When a slab model of the (100) surface of Sc3SiN (film thickness ~9 Å, plane indexed on the ordered lattice, In replacing the outermost Sc atoms) is calculated with WC, the electron work function is 3.92 eV.
We ran HSE06 on Hf2CrB6 (10-10) (P6/mmm) (13.8 Å thin film) (remark: doubtful) and found that its electron work function is 4.40 eV.
We ran LDA on a (100) film of CaPdBi (about 11 Å thick (on the ordered crystal's own axes), with Sb for the outermost Bi) and found that its electron work function is 3.92 eV.
We ran r2SCAN+rVV10 on ZrRuFeSn (110) (F-43m) (11.1 Å thin film) (remark: doubtful) and found that its electron work function is 4.20 eV.
When a 2D form of TiSnSe4 (C2/m) (layer count 4) is calculated with rVV10, the electron work function is 5.90 eV.
We ran optB88-vdW on ScPd2Ga (10-10) (P63/mmc) (7.4 Å thin film) and found that its electron work function is 4.04 eV.
When a (100) film of Pt4In (about 9 Å thick ({310} on the underlying cubic axes)) is calculated with PBEsol+SOC, the electron work function is 5.08 eV.
When the (110) surface of AgZn4 (I4/m) (13.0 Å film) is calculated with PBEsol, the electron work function is 4.27 eV.
We ran PBEsol on Sc4Zn3Si (10-10) (R-3m) (6.7 Å thin film) and found that its electron work function is 3.58 eV.
When a slab model of the (010) surface of Ba2YS3 (film thickness ~13 Å, plane indexed on the ordered lattice, Se replacing the outermost S atoms) is calculated with HSE06, the electron work function is 2.57 eV.
When TaPd5Al4 (101) (P4/mmm) (11.6 Å thin film) is calculated with HSE06, the electron work function is 4.28 eV.
When a slab model of the (100) surface of BaCaZn (film thickness ~14 Å, plane indexed on the ordered lattice, Sr replacing the outermost Ca atoms) is calculated with LDA, the electron work function is 1.36 eV.
When the (11-20) surface of PdNiIn3 (P-3m1) (6.7 Å film) is calculated with HSE12s, the electron work function is 4.36 eV.
We ran r2SCAN+SOC on Ta3Ru2Al (110) (P4/mmm) (4.2 Å thin film) and found that its electron work function is 4.36 eV.
When MnPt2Cu6 (001) (C2/m) (11.1 Å thin film) is calculated with r2SCAN+rVV10 (remark: not the ground state), the electron work function is 4.94 eV.
We ran HSE06 on the (10-11) surface of Ni2Sn3 (R-3c) (10.5 Å film) and found that its electron work function is 4.19 eV.
When a slab model of the (100) surface of Mg2Ru2Sn (film thickness ~10 Å, plane indexed on the ordered lattice, Ag replacing the outermost Mg atoms) is calculated with r2SCAN (remark: doubtful: the cells may be in different spin or electronic states, so their differences needn't come from the stated change), the electron work function is 4.28 eV.
We ran r2SCAN on the (110) surface of Rh5Cu (P4/mmm) (7.6 Å film) and found that its electron work function is 5.05 eV.
We ran vdW-DF-C09 on the (10-11) surface of AuAg4 (R-3m) (7.4 Å film) and found that its electron work function is 4.38 eV.
We ran r2SCAN+D3(BJ) on CaNbO3 (001) (Pnma) (5.5 Å thin film) and found that its electron work function is 2.54 eV.
When Ca8PtIn2 (001) (C2/m) (6.7 Å thin film) is calculated with HSE06, the electron work function is 3.06 eV.
We ran r2SCAN on the (11-20) surface of BaLaAl2Ge2 (P-3m1) (4.3 Å film) and found that its electron work function is 3.48 eV.
When a slab model of the (10-10) surface of La3RuIn (film thickness ~13 Å, plane indexed on the ordered lattice, Y replacing the outermost La atoms) is calculated with BLYP, the electron work function is 2.07 eV.
We ran BEEF-vdW on SrCaInN (001) (Cmcm) (9.9 Å thin film) and found that its electron work function is 3.34 eV.